[HSE06 hybrid DFT] Pb5 S5 Sn1 Te1 (P3m1): lowest zone-center optical phonon frequency (negative if imaginary) = 17.57 cm⁻¹